DFT results

The neutral germanium vacancy (V_{Ge}) in BaGe2Mg4Si [#123] (periodic cell with 32 atoms) was studied in r2SCAN meta-GGA, where its density of states within about 0.4 eV of the Fermi level equals 0.142 states/eV per atom. A hydrogen atom occupying a nitrogen lattice site (H_{N}) (site 1 of 3) in HfN3Nb2 [#187] (sublattice concentration 1/24) was studied in HISS, where its density of states within about 0.4 eV of the Fermi level equals 0.218 states/eV per atom. Pb substituting for Pd (11-fold site) in hexagonal Pd2Ge [P-62m] (5.56% Pb) was studied in DFT (PBEsol), where its density of states within about 0.4 eV of the Fermi level equals 0.247 states/eV per atom. Within DFT-LDA, the neutral tin vacancy (V_{Sn}) (site 1 of 3) in ordered Sn0.25Si0.75 [#6] (periodic cell with 24 atoms) is found to have a density of states within about 0.4 eV of the Fermi level of 0.172 states/eV per atom.